First-principles data

Ti$_{2}$La$_{3}$N$_{6}$ [I4/mmm, tetragonal] by PBE => net moment 0.00 μB per atom
AlIn$_{3}$AgPt [P4/nmm, tetragonal] by r2SCAN => volume 21.5 Å³ per atom